crystal & case & functional & remark & relative energy with respect to the bulk rutile phase (P42/mnm) [meV per cation] \\
\hline
2-cation-layer unsupported (112) slab of anatase TiO₂ (space group I41/amd) & bare & PBEsol on r2SCAN+rVV10 geometries & not checked against measurements; the film left that phase as it relaxed, and what it became depends on the search; these methods wrongly put other TiO2 phases below rutile & 514.9 \\